Compound; Symmetry; System; Functional; WF [eV]
CaCo2Si2; I4/mmm; (001) surface, no spin; r2SCAN; 1.93
La3Mg7Ir4; C2/m; (40-1) surface; r2SCAN; 2.81
orthorhombic MgAg5Al2; Immm; (1 0 3) surface plane; r2SCAN; 4.22
monoclinic Zr2Fe2Ni5; C2/m; (1 3 0) surface plane; r2SCAN; 4.07
cubic Nb6AlSb; Pm-3; (2 0 1) surface plane; r2SCAN; 4.00
orthorhombic Ru2Si; Pnma; (0 1 0) surface plane; LDA; 5.10
orthorhombic HfVMo; Imma; (0 0 1) surface plane; r2SCAN; 3.74
orthorhombic TaNiB2; Pnma; (1 0 0) surface plane, no spin; r2SCAN; 4.33
orthorhombic ZrPd; Cmcm; (1 1 1) surface plane; r2SCAN+rVV10; 4.00
Fe2Pt; I4/mmm; (103) surface; r2SCAN; 4.77
Hf5ZrN5; C2/m; (010) surface; r2SCAN; 2.73
hexagonal Y2Ge; P-62m; (10-10) surface plane; r2SCAN; 3.03
orthorhombic PrPd2Sn4; Cmcm; (0 1 0) surface plane; r2SCAN+rVV10; 4.38
tetragonal Hf4AlSi; I422; (1 1 1) surface plane; r2SCAN+rVV10; 3.97
YZr2Sn; Cmcm; (010) surface; r2SCAN; 2.90
orthorhombic MgGaAl; Pnma; (1 1 2) surface plane; r2SCAN; 4.08